Computed values

Calculations on a Zn atom (bonded to 5 O at 2.03 to 2.35 Å) in amorphous InGaZnO4 (defect-free, quenched sample 5) with LAK on r2SCAN geometries (remark: such values missed their lab check; a learned potential made the glass) yield a ⁶⁷Zn quadrupolar coupling constant C_Q of -7.6 MHz.